Computed values

We ran PET-OMat-S (machine-learned potential) on a neutral Ca-site vacancy (V_Ca) (5-fold site) in tetragonal Ca5Ge3 in I4/mcm, No. 140 (32-atom cell, Ge-rich) and found that its E_form is 1.21 eV. When a neutral Nb vacancy (14-fold site) in Nb8Mn in I4/mmm (27-atom cell, Mn-rich) is calculated with PET-OMat-S (machine-learned potential), the E_form is 3.12 eV. We ran r2SCAN-L on a neutral native O interstitial (O_i) in trigonal SrRhCoO6 in P312, No. 149 (27-atom cell, from the pure elements) (remark: doubtful: it includes the strain energy of another functional's geometry) and found that its E_form is 0.71 eV. When a neutral Ba-site vacancy (V_Ba) (6-fold site) in hexagonal Ba2Mg2Sb2O in P6_3/mmc, No. 194 (42-atom cell, from the pure elements) is calculated with DFT (PBEsol), the E_form is 4.93 eV. When a neutral S-site vacancy (V_S) (site 4 of 6) in monoclinic NbW3S6Te2 in Cm, No. 8 (24-atom cell, from the pure elements) is calculated with r2SCAN+D3(BJ), the E_form is 4.05 eV. We ran PET-MAD-S 1.6 (machine-learned potential) on a neutral Bi-site vacancy (V_Bi) (site 1 of 2) in tetragonal Ca8Bi5S in I-4, No. 82 (28-atom cell, from the pure elements) and found that its E_form is 1.81 eV. We ran r2SCAN+D4 on a neutral Hg-site vacancy (V_Hg) (site 2 of 3) in trigonal CdHgSe2 in P3m1, No. 156 (36-atom cell, from the pure elements) and found that its E_form is 2.51 eV. We ran DFT (PBEsol) on a neutral La vacancy in La2ZnCrO6 in R-3 (40-atom cell, from the pure elements) and found that its E_form is 8.15 eV. When a neutral Sr-site vacancy (V_Sr) (5-fold site) in orthorhombic Sr2HgP2 in Cmc2_1, No. 36 (30-atom cell, from the pure elements) is calculated with DFT (PBEsol) (remark: doubtful), the E_form is 4.45 eV. We ran DFT (PBEsol) on a neutral Ga vacancy (4-fold site) in Ca2Ir4ZnGa3 in P-4m2 (30-atom cell, from the pure elements) and found that its E_form is 2.76 eV. When a neutral Si-site vacancy (V_Si) (site 2 of 2) in JBW-type silica (36-atom cell, Si-rich) is calculated with r2SCAN+D4 (remark: doubtful: it includes the strain energy of another functional's geometry), the E_form is 16.79 eV. When a neutral Mg-on-S antisite defect (Mg_S) (next to 3 Mg and 3 Pb) in rhombohedral MgPb3S4 in R-3m, No. 166 (32-atom cell, from the pure elements) is calculated with r2SCAN meta-GGA, the E_form is 3.91 eV. When a neutral Br-site vacancy (V_Br) (10-fold site) in rhombohedral RaSrBr4 in R-3m, No. 166 (24-atom cell, from the pure elements) is calculated with r2SCAN meta-GGA, the E_form is 4.38 eV. When a neutral Ti-site vacancy (V_Ti) in tetragonal Ti2Ta5 in I4/mmm, No. 139 (35-atom cell, Ta-rich) is calculated with r2SCAN meta-GGA (remark: doubtful: the cell's symmetry or starting geometry may have kept it from a lower structure), the E_form is 1.33 eV. We ran r2SCAN meta-GGA on a neutral Si vacancy (site 6 of 10) in Sn3GeSi10 in Cm (42-atom cell, from the pure elements) and found that its E_form is 2.27 eV. We ran r2SCAN+D3(BJ)-ATM on a neutral Ta-on-W antisite (next to 8 W) in TaW8 in I4/mmm (27-atom cell, Ta-rich) and found that its E_form is -0.42 eV. When a neutral Ge-site vacancy (V_Ge) in trigonal Sn2GeSe3 in P3m1, No. 156 (24-atom cell, from the pure elements) is calculated with PET-OMat-S (machine-learned potential), the E_form is 0.26 eV. When a neutral O-site vacancy (V_O) in tetragonal thallium periodate in I4_1/a, No. 88 (24-atom cell, from the pure elements) is calculated with HSE06 hybrid DFT (remark: doubtful: it includes the strain energy of another functional's geometry), the E_form is -0.33 eV. We ran DFT (PBEsol) on a neutral In vacancy (site 4 of 7) in In7GaP7As in Pm (32-atom cell, from the pure elements) and found that its E_form is 3.47 eV. We ran DFT-LDA on a neutral Si-site vacancy (V_Si) in monoclinic Mo2SiGe3 in Cm, No. 8 (36-atom cell, from the pure elements) (remark: doubtful: it includes the strain energy of another functional's geometry) and found that its E_form is 2.55 eV. When a neutral Hf-on-Sn antisite in Hf5AgSn3 in P63/mcm (36-atom cell, from the pure elements) is calculated with SevenNet-l3i5 (machine-learned potential), the E_form is 1.49 eV. When a neutral S vacancy in LaYPS in R3m (52-atom cell, from the pure elements) is calculated with HSE06 hybrid DFT (remark: doubtful: it includes the strain energy of another functional's geometry), the E_form is 4.82 eV. We ran MACE-MPA-0 (machine-learned potential) on a neutral Ba-site vacancy (V_Ba) (site 2 of 2) in trigonal Ba3PbSn2O9 in P-3m1, No. 164 (30-atom cell, from the pure elements) and found that its E_form is 8.52 eV. When a neutral Ni-on-Cu antisite defect (Ni_Cu) (next to 11 Cu and 1 Ni) in monoclinic CoNi2Cu5 in Pm, No. 6 (32-atom cell, from the pure elements) is calculated with r2SCAN meta-GGA, the E_form is 0.14 eV. We ran r2SCAN meta-GGA on a neutral B-site vacancy (V_B) in cubic In3BN4 in P-43m, No. 215 (64-atom cell, from the pure elements) and found that its E_form is 6.27 eV. We ran PET-MAD-S 1.6 (machine-learned potential) on a neutral Rb-on-Fr antisite defect (Rb_Fr) in tetragonal Fr2RbNbTe4 in I-42m, No. 121 (32-atom cell, from the pure elements) and found that its E_form is -0.10 eV. When a neutral W-site vacancy (v_W) (site 2 of 2) in orthorhombic W2MoVSe8 in Pmm2, No. 25 (24-atom cell, from the pure elements) is calculated with r2SCAN meta-GGA (remark: doubtful: it includes the strain energy of another functional's geometry), the E_form is 4.92 eV. When a neutral C-site vacancy (V_C) (next to 5 Hf and 1 Zr) in tetragonal HfZrCN in P4mm, No. 99 (48-atom cell, from the pure elements) is calculated with PET-OMat-S (machine-learned potential), the E_form is 1.99 eV. When a neutral Se-on-S antisite defect (Se_S) (site 2 of 2) in monoclinic Cd5ZnS2Se4 in Cm, No. 8 (36-atom cell, from the pure elements) is calculated with PET-MAD-S 1.6 (machine-learned potential), the E_form is 0.17 eV. We ran r2SCAN+SOC on neutral H in an interstitial position (H_i) in cubic Ba3Nb4O12 in Im-3m, No. 229 (38-atom cell, from the pure elements) (remark: doubtful: it includes the strain energy of another functional's geometry) and found that its E_form is 0.97 eV. When a neutral Pt vacancy in Sc4Pt2AuAg in R-3m (32-atom cell, from the pure elements) is calculated with HSE06 hybrid DFT (remark: doubtful: it includes the strain energy of another functional's geometry), the E_form is 3.31 eV. When a neutral W-site vacancy (V_W) in orthorhombic NbW2Mo3 in Cmmm, No. 65 (36-atom cell, from the pure elements) is calculated with HSE06 hybrid DFT (remark: doubtful: it includes the strain energy of another functional's geometry), the E_form is 4.57 eV.